Compound	Case	Functional	Remark	Result
clean Rh(111)	reaction Ru(tmm)(CO)3 → C7H5O3Ru* + H* (by C-H scission; Ru(tmm)(CO)3 = tricarbonyl(trimethylenemethane)ruthenium) at a full inhibitor layer of (dimethylamino)trimethylsilane (bound by SiMe3(NMe2) → SiC5H14N* + ½ H2; 2.0 per nm²), less one molecule per cell,, in-plane cell area 0.99 nm²	r²SCAN+rVV10	not checked against measurements; r2SCAN+rVV10's magnetism here may be an artefact	apparent activation energy relative to the separated reactants -2.91 eV; change in transition-state energy due to the inhibitor (inhibited − uninhibited, most favorable site on each) 0.61 eV; reaction energy from the separated reactants to the adsorbed products -3.53 eV
amorphous HfO$_{2}$ with 6.7 OH/nm²	reaction O-[C4H12NSi]* + Hf(NEtMe)4 → O-Hf(NEtMe)3* + [C4H12NSi]NEtMe (Hf(NEtMe)4 = tetrakis(ethylmethylamido)hafnium) at a full inhibitor layer of bis(dimethylamino)dimethylsilane (bound by SiMe2(NMe2)2 + H* → SiC4H12N* + C2H7N; 1.7 per nm²), in-plane cell area 1.19 nm²	optB88-vdW//r²SCAN+rVV10	not checked against measurements; a higher saddle may lie on the way; from a constrained structure, not a true saddle; one patch of a glass that a learned potential made; other bonds change too; the true top may be higher	apparent activation energy relative to the separated reactants 0.61 eV
bare Ge(100), with buckled dimers (p(2×2))	(tert-butyl)phosphine adsorbed, 1.28 nm² cell, gas at 10 Pa	transition-state theory on HSE06-D3(BJ)//r²SCAN+rVV10	not checked against measurements	lg θ$_{eq}$ for molecular adsorption at 250 °C, with no reactions considered 0.0
amorphous SiO$_{2}$ with 4.1 OH/nm²	reaction O-H* + Si(NCO)4 → O-Si(NCO)3* + HNCO at a full inhibitor layer of (dimethylamino)trimethylsilane (bound by SiMe3(NMe2) + H* → SiC3H9* + C2H7N; 2.8 per nm²), in-plane cell area 1.45 nm², pressure of the gas 10 Pa	transition-state theory on optB88-vdW//r²SCAN+rVV10	not checked against measurements; one patch of a glass that a learned potential made; the slab has a lower form; with estimated vibrations	log10 of the surface reaction rate constant relative to the adsorbed state, k in s⁻¹, T = 250 °C -14.5
TiN(111) bearing a full monolayer of O on the next N sites, one third of them capped with H, vs. amorphous SiO$_{2}$ at 4.1 OH/nm²	initial uptake of bis(acetylacetonato)dicarbonylruthenium with no inhibitor, under 10 Pa of precursor	transition-state theory on rev-vdW-DF2//r²SCAN+rVV10 (no better than guessing on published processes)	this method missed its lab check on sticking probabilities; first steps on ideal surfaces, not a film's selectivity; one patch of a glass that a learned potential made; the limits are for a further step that takes 1 s or no time; the slab has a lower form; this approach missed its lab check on selectivity; uptake on SiO2 is rough; uptake on oxidised TiN is rough	lower limit of the base-10 logarithm of the rate of uptake on oxidised TiN relative to that on SiO$_{2}$ at 150 °C -4.0; upper limit of log10 of the uptake rate on oxidized TiN over that on SiO$_{2}$ at 150 °C 1.9
p(2×2) asymmetric-dimer structure of clean Si$_{0.5}$Ge$_{0.5}$(100)	reaction Si3H8 → SiH2(SiH3)* + SiH3*, in-plane cell area 1.22 nm², pressure of the gas 10 Pa	transition-state theory on HSE06-D3(BJ)//r²SCAN+rVV10	r2SCAN+rVV10 missed its lab check on sticking probabilities; a higher saddle may lie on the way; a lower path may exist; an unconfirmed saddle; one random arrangement of the alloy; with estimated vibrations	log₁₀ of the net reaction rate per surface site (s⁻¹) at 150 °C, side reactions ignored 4.4; log₁₀ of the net reaction rate per surface site (s⁻¹) at 250 °C, side reactions ignored 4.3; log₁₀ of the net reaction rate per surface site (s⁻¹) at 350 °C, side reactions ignored 4.1; log₁₀ of the net reaction rate per surface site (s⁻¹) at 450 °C, side reactions ignored 3.5
pristine NiSi(010) in the Pnma setting, where b is the smallest lattice parameter	reaction Ru(EtCp)2 → Ru(EtCp)* + EtCp* (Ru(EtCp)2 = bis(ethylcyclopentadienyl)ruthenium) at a full inhibitor layer of aniline (bound by aniline → C6H6N* + H*; 2.7 per nm²), less one molecule per cell,, in-plane cell area 1.13 nm²	optB88-vdW//r²SCAN+rVV10	not checked against measurements; the slab has a lower form	reaction energy from the separated reactants to the adsorbed products -1.73 eV
clean NiAl(110)	tricarbonyl(2,3-dimethylbutadiene)ruthenium adsorbed, in-plane cell area 0.92 nm², pressure of the gas 10 Pa	transition-state theory on r²SCAN+rVV10	not checked against measurements; the adsorbed molecule has a nearly broken bond	lg θ$_{eq}$ for molecular adsorption at 250 °C, with no reactions considered -0.4
clean Cu(110)	HfCl4 adsorbed on a full inhibitor layer of (dimethylamino)trimethylsilane (bound by SiMe3(NMe2) → SiC5H14N* + ½ H2; 1.9 per nm²), less one molecule per cell,, in-plane cell area 1.08 nm², pressure of the gas 10 Pa	transition-state theory on rev-vdW-DF2//r²SCAN+rVV10	not checked against measurements; the inhibitors move aside, over an unknown barrier; with estimated vibrations	lg θ$_{eq}$ for molecular adsorption at 250 °C, with no reactions considered 0.0
OH-terminated wz-CoO(0001), 5.7 bridge-bonded OH per nm², a model for cobalt's native oxide	reaction Mo(cht)(CO)3 → Mo(cht)(CO)2* + CO (Mo(cht)(CO)3 = tricarbonyl(cycloheptatriene)molybdenum), in-plane cell area 1.40 nm²	r²SCAN+rVV10	this method missed its lab check on barriers; an approximate top, which may be no true saddle; includes a rearrangement of the surface; the adsorbed molecule has a nearly broken bond; the saddle may be that of another motion	E$_{a}$ from the adsorbed state 1.13 eV
bare TiN(100)	MoCl5 adsorbed on a full inhibitor layer of phenylphosphonic acid (bound by PhPO3H2 → PC6H6O3* + ½ H2; 4.5 per nm²), 1.78 nm² cell	transition-state theory on rev-vdW-DF2//r²SCAN+rVV10	not checked against measurements; each molecule is taken to wait as the bound ion; the adsorbed precursor is ionized, so this holds only at about one per cell; with estimated vibrations	E$_{a}$(molecular desorption, 400 °C) in the Arrhenius rate law 1.35 eV; log10 k$_{des}$ (k$_{des}$ in s⁻¹) for desorption of the intact molecule at 250 °C 3.8; log10 k$_{des}$ (k$_{des}$ in s⁻¹) for desorption of the intact molecule at 400 °C 6.8; log10 k$_{des}$ (k$_{des}$ in s⁻¹) for desorption of the intact molecule at 550 °C 8.6
amorphous TiO2 with 4.1 OH per nm², carrying the product of O-H* + Ru(chd)(CO)3 → O-Ru(CO)3(chd·H)*	reaction Ru(CO)3(chd·H)* + H2 → RuH(CO)3* + chd·H2, in-plane cell area 1.46 nm², pressure of the gas 10 Pa	transition-state theory on optB88-vdW//r²SCAN+rVV10	not checked against measurements; one patch of a glass that a learned potential made	log₁₀ of the net reaction rate per surface site (s⁻¹) at 150 °C, side reactions ignored -9.6; log₁₀ of the net reaction rate per surface site (s⁻¹) at 250 °C, side reactions ignored -7.1; log₁₀ of the net reaction rate per surface site (s⁻¹) at 350 °C, side reactions ignored -5.5; log₁₀ of the net reaction rate per surface site (s⁻¹) at 450 °C, side reactions ignored -4.3
amorphous MoO3 with 4.1 OH per nm² (a model of molybdenum's native oxide)	H2O adsorbed on a full inhibitor layer of butylphosphonic acid (bound by BuPO3H2 + OH* → PC4H10O3* + H2O; 3.4 per nm²), 1.46 nm² cell	transition-state theory on HSE06-D3(BJ)//r²SCAN+rVV10	r2SCAN+rVV10 missed its lab check on layers' densities and losses; one patch of a glass that a learned potential made	E$_{a}$(molecular desorption, 250 °C) in the Arrhenius rate law 0.31 eV; log10 k$_{des}$ (k$_{des}$ in s⁻¹) for desorption of the intact molecule at 150 °C 11.7; log10 k$_{des}$ (k$_{des}$ in s⁻¹) for desorption of the intact molecule at 250 °C 12.5; log10 k$_{des}$ (k$_{des}$ in s⁻¹) for desorption of the intact molecule at 350 °C 12.9
amorphous-like RuO$_{2}$ layer on Ru(0001) with 3.8 surface OH per nm² (modelling Ru's native oxide)	reaction C4H12NOSi* + H* → C4H13NOSi at a full inhibitor layer of bis(dimethylamino)dimethylsilane (bound by SiMe2(NMe2)2 + H* → SiC4H12N* + C2H7N; 1.9 per nm²), in-plane cell area 1.57 nm²	transition-state theory on r²SCAN+rVV10	this method missed its lab check on layers' densities and losses; one patch of a glass that a learned potential made	forward activation energy from the Arrhenius equation at 250 °C 0.26 eV; forward Arrhenius parameter lg(A/s⁻¹) at 250 °C 11.5; log10 of the forward reaction rate constant in s⁻¹, T = 250 °C 9.0; log10 of the reverse rate constant in s⁻¹ at 250 °C 12.6; −k$_{B}$ d ln k$_{des}$/d(1/T) of the gaseous product at 250 °C 1.90 eV; lg(A/s⁻¹), desorption of the gaseous product, T = 250 °C 21.4
Si(100)-(2×1), with one H on each dimer atom, carrying the product of Si-H* + MoO2Cl2 → Si-MoO2Cl* + HCl (with one of its O inserted into a bond of the surface)	reaction MoOCl(μ-O)* + H2 → MoHO(μ-O)* + HCl, 1.18 nm² cell, gas at 10 Pa	transition-state theory on HSE06-D3(BJ)//r²SCAN+rVV10	not checked against measurements; a barrierless path may exist; a lower path may exist; a spin crossing wasn't calculated; the precursor's own reaction is doubtful	Arrhenius parameter E$_{a}$ for the rate constant from the adsorbed state at 250 °C 1.34 eV; log10 of the surface reaction rate constant relative to the adsorbed state, k in s⁻¹, T = 250 °C 0.7; log10 of the reverse rate constant in s⁻¹ at 250 °C 11.7
Cu(111) (clean) vs. a-SiO$_{2}$ (4.1 OH nm⁻²)	initial uptake of tetraisopropoxohafnium with no inhibitor, under 10 Pa of precursor	transition-state theory on rev-vdW-DF2//r²SCAN+rVV10 (no better than guessing on published processes)	this method missed its lab check on sticking probabilities; first steps on ideal surfaces, not a film's selectivity; one patch of a glass that a learned potential made; the limits are for a further step that takes 1 s or no time; the slab has a lower form; this approach missed its lab check on selectivity; uptake on Cu(111) may be too high	lower bound on the uptake rate on Cu(111) relative to that on SiO$_{2}$ at 150 °C, as log10 -1.2; lower bound on the uptake rate on Cu(111) relative to that on SiO$_{2}$ at 250 °C, as log10 -2.4; lower bound on the uptake rate on Cu(111) relative to that on SiO$_{2}$ at 350 °C, as log10 -3.0